- cubic SrZrO3 (space group Pm-3m): WC calculated minimum direct band gap 3.592 eV